Computed values

Ga2AlTe4 in Aem2 by PET-OMat-S (machine-learned potential) -> volume per atom 33.7 Å^3/atom
PbSn4Se5 in C2/m, monoclinic, ε_biax = +1.2% in the (001) plane by r2SCAN -> lattice parameter a 14.36 Å, unit cell dimension b 4.330 Å, c-axis lattice parameter 10.39 Å, mass per unit volume 6.356 g/cm3, average nearest-neighbor distance ⟨dNN⟩ 3.011 Å, minimum distance from Pb to its nearest neighbors 3.068 Å
In2BiSe in Fd-3m, cubic by PET-OMat-S (machine-learned potential) -> E_f -0.14 eV/atom
Sn8Pb in I4/mmm, tetragonal by LDA (remark: doubtful) -> density of states within about 0.2 eV of the Fermi energy 0.502 states/eV per atom
KAlTe2 in Immm by r2SCAN+D3(BJ) (remark: doubtful: it includes the strain energy of another functional's geometry) -> structural energy difference relative to the C2/c form 62.20 meV per atom
PbBiAsO5 in P-1 by r2SCAN -> hole effective mass (harmonic mean over directions) 2.349 m_0, Hill shear modulus 23.01 GPa, Hill-averaged Young's modulus 56.37 GPa, Poisson's ratio (Voigt–Reuss–Hill average) 0.225, longitudinal sound speed in the polycrystalline material 2.971 km/s
Zr3PtNiMnAl3 in P-6, hexagonal by PBEsol+DMFT -> largest persistent d-electron local moment in the paramagnet 0.466 μB, largest instantaneous d-shell magnetic moment 2.004 μB, quasiparticle mass enhancement 1.188
PbWO4 in I41/amd, tetragonal by SevenNet-0 (machine-learned potential) -> softest optical mode frequency at q = 0 (negative if unstable) 44.73 cm-1
SrIn in Cmcm by r2SCAN -> longitudinal sound speed in the polycrystalline material 3.373 km/s, S-wave velocity of the polycrystalline material 1.996 km/s, Debye temperature from elastic wave velocities 200.8 K
CBrN in R3m, rhombohedral by rVV10 -> theoretical E_gap 4.81 eV
PdCo3SiGe3 in Cm, monoclinic, ε_biax = -1.6% in the (100) plane by HSE06 -> volume per atom 13.1 Å^3/atom
C16H22Br6F2As2Sn in P-1, triclinic by r2SCAN+D3(BJ) -> softest optical mode frequency at q = 0 (negative if unstable) 23.31 cm-1, average electronic part of the relative permittivity 2.987, zero-frequency electronic refractive index (directional average) 1.728
HfSnSe2Te2 in Pm, -2% biaxial strain in the (001) plane by LDA -> density of states within about 0.4 eV of the Fermi energy 0.314 states/eV per atom
CsAgS3 in C2/c, monoclinic, ε_biax = +1% in the (001) plane by HSE06 -> theoretical minimum vertical band gap 2.784 eV, hole effective mass (harmonic mean over directions) 4.239 m_0, energy difference ΔE with respect to the unstrained lattice 0.124 meV per atom, mean in-plane stress σ∥ (positive = tensile) 0.122 GPa
V6RhPd in Pm-3, cubic by MACE-MPA-0 (machine-learned potential) -> Hill shear modulus 71.84 GPa, Hill-averaged Young's modulus 190.2 GPa, C11 288.4 GPa, C12 125.7 GPa, C44 66.11 GPa, Poisson's ratio (Voigt–Reuss–Hill average) 0.324
Sc2C in P-3m1, -1.5% biaxial strain in the (0001) plane by OFR2 -> volume per atom 17.3 Å^3/atom
Y6Co4AgAu in I4/mmm, tetragonal by GAM (remark: doubtful) -> E_f -0.07 eV/atom
MoFe2Ge in Ama2, orthorhombic by mBEEF -> density of states within about 0.2 eV of the Fermi energy 0.685 states/eV per atom, near-EF spin polarization -10.31 %, largest local magnetic moment (spin contribution) 2.863 μB
Cd2Zn2SSe3 in P3m1, trigonal by PBEsol -> lattice parameter a 4.086 Å, c-axis lattice parameter 13.50 Å, mass per unit volume 5.313 g/cm3, average nearest-neighbor distance ⟨dNN⟩ 2.464 Å
Nb7Sn in I4/mmm, tetragonal by MS1 -> E_f -0.08 eV/atom
B2CO in I-42d, tetragonal by mBEEF -> E_f -0.97 eV/atom
Ag2MgSnSTe3 in Cc by HISS -> theoretical E_gap 1.23 eV
CaRuO3 in P63/mmc by PBEsol -> E_f -1.81 eV/atom
NbMoCu3Al3 in Pmm2, orthorhombic by mBEEF -> density of states within about 0.2 eV of the Fermi energy 0.550 states/eV per atom